Zr(NMe2)4 adsorbed on Si(100)-(2×1), with one NH2 and one H on each dimer, and every NH2 on the same side of the row, coverage 0.85 × 10¹⁴ cm⁻², molecular state / r²SCAN+rVV10 / length of the shortest adsorbate-to-surface Zr-N bond: 2.59 Å / smallest H-acceptor separation among surface-donated N-H···N hydrogen bonds: 2.13 Å / largest adsorption-induced change in Zr-N bond length: 0.071 Å / largest adsorption-induced change in C-N bond length: 0.011 Å